Simulation summary

Au4 Cu3 Mn2 (C2/m) by DFT (PBEsol) => DOS near E<sub>F</sub> (about ±0.2 eV) 0.326 states/eV per atom, spin polarization ratio near the Fermi energy -6.31 %, maximum spin magnetic moment on a single atom 3.849 Bohr magnetons
FePt6Pd (P4/mmm) by WC => DOS near E<sub>F</sub> (about ±0.2 eV) 1.073 states/eV per atom, spin polarization ratio near the Fermi energy -7.23 %, maximum spin magnetic moment on a single atom 3.209 Bohr magnetons
Fe1 Pt1 Ti2 (P4/mmm) by DFT (PBEsol) => DOS near E<sub>F</sub> (about ±0.2 eV) 0.913 states/eV per atom, average band velocity magnitude at E<sub>F</sub> 2.732 10⁵ m/s, Hill shear modulus 54.25 GPa, VRH-averaged elastic modulus E 149.8 GPa, single-crystal elastic constant C11 359.0 GPa, single-crystal elastic constant C12 108.2 GPa
Ag2 Ca1 (Imma), -1% biaxial strain in the (001) plane by mBEEF (remark: doubtful: the k-mesh, or the interpolation on it, may be too coarse) => DOS near E<sub>F</sub> (about ±0.2 eV) 0.360 states/eV per atom
Mn2CoS2O4 (Cm), -1.6% uniaxial strain along [010] by DFT-LDA => DOS near E<sub>F</sub> (about ±0.2 eV) 0.415 states/eV per atom, spin polarization ratio near the Fermi energy 65.95 %, maximum spin magnetic moment on a single atom 2.629 Bohr magnetons
Al1 Co2 Mo2 (Immm) by DFT (PBEsol) => DOS near E<sub>F</sub> (about ±0.2 eV) 1.016 states/eV per atom
VNi2Al (P4/mmm), +2% biaxial strain in the (001) plane by DFT (PBEsol) => DOS near E<sub>F</sub> (about ±0.2 eV) 0.949 states/eV per atom, average band velocity magnitude at E<sub>F</sub> 3.256 10⁵ m/s, energy difference ΔE with respect to the unstrained lattice 3.801 meV per atom, half-trace of the in-plane stress tensor (compression negative) 2.820 GPa
Hf3 Ni4 Zn2 (C2/m) by r2SCAN+rVV10 => DOS near E<sub>F</sub> (about ±0.2 eV) 0.638 states/eV per atom